{"formula": "TiN(100) deposited on ScAl₃(100)", "xc": "r2SCAN+rVV10", "work of interfacial separation [J m⁻²]": 2.33, "shortest film–substrate distance [Å]": 2.31, "interfacial contact potential [eV]": -1.02}
{"formula": "MoO₃(100) deposited on Mg₂NF(001)", "xc": "r2SCAN+rVV10", "work of interfacial separation [J m⁻²]": 0.913, "shortest film–substrate distance [Å]": 2.06, "dipole potential step across the interface [eV]": 2.92}
{"formula": "Fm-3m MgO(100) on P63/mmc InGaO3(11-20)", "xc": "r2SCAN+rVV10 with HSE06 band edges", "valence band offset ΔEv (positive if lower in InGaO₃) [eV]": 0.239, "conduction band offset ΔEc (positive if lower in InGaO₃) [eV]": 3.63}
{"formula": "La₃Au/Al₂O₃ gate stack", "xc": "r2SCAN with HSE06 band edges", "remark": "a learned potential made the glass; doubtful", "p-type Schottky barrier height [eV]": 4.97}
{"formula": "Ca₄PbTi₃O₁₂", "sg": "P-1", "xc": "DFT-r2SCAN", "bulk modulus B0 [GPa]": 174}
{"formula": "TaOs₄Al₃", "sg": "P4/mmm", "xc": "DFT-r2SCAN", "bulk modulus B0 [GPa]": 271}
{"formula": "SrCl₂(111) deposited on WSe₂(0001)", "xc": "r2SCAN+rVV10", "work of interfacial separation [J m⁻²]": 0.200, "shortest film–substrate distance [Å]": 3.43, "dipole potential step across the interface [eV]": 0.0913}
{"formula": "Re(0001) in contact with Nb₂O₅(100)", "xc": "r2SCAN+rVV10 with HSE06 band edges", "n-type Schottky barrier height [eV]": 0.718}
{"formula": "NaCl(100)/NaInS₂(10-14) interface", "xc": "r2SCAN+rVV10 with HSE06 band edges", "valence band offset ΔEv (positive if lower in NaInS₂) [eV]": -1.95, "conduction band offset ΔEc (positive if lower in NaInS₂) [eV]": 1.93}
{"formula": "Gd₂BiO₂(001) deposited on MgO(100), fit 2", "xc": "r2SCAN+rVV10", "shortest film–substrate distance [Å]": 3.31, "dipole potential step across the interface [eV]": 0.389}
{"formula": "Pbca HfO2(010) on I-4 ZnGa2S4(100)", "xc": "r2SCAN+rVV10 with HSE06 band edges", "valence band offset ΔEv (positive if lower in ZnGa₂S₄) [eV]": -2.70, "conduction band offset ΔEc (positive if lower in ZnGa₂S₄) [eV]": -0.261}
{"formula": "MgNb2N2", "sg": "P-3m1", "xc": "vdW-DF-cx", "volume [Å³ per atom]": 12.1}
{"formula": "Ni(111) in contact with Ti-terminated Ti₂SC(0001)", "xc": "r2SCAN+rVV10", "work of separation (WoS) [J m⁻²]": 4.97, "work of adhesion Wad (at most 2γ_metal) [J m⁻²]": 4.94, "interfacial spacing d [Å]": 2.16}
{"formula": "SrS(100)/Al₄CO₄(010) interface", "xc": "r2SCAN+rVV10 with HSE06 band edges", "valence band offset ΔEv (positive if lower in Al₄CO₄) [eV]": 1.99, "conduction band offset ΔEc (positive if lower in Al₄CO₄) [eV]": 0.202}
{"formula": "Si(110) deposited on Cu₂GeS₃(010)", "xc": "r2SCAN+rVV10", "work of interfacial separation [J m⁻²]": 2.37, "shortest film–substrate distance [Å]": 2.22, "dipole potential step across the interface [eV]": -0.108}
{"formula": "Ta3CoB5", "sg": "P-62c", "case": "(30-34) surface, no spin", "xc": "DFT-r2SCAN", "E_surf [J m⁻²]": 2.95}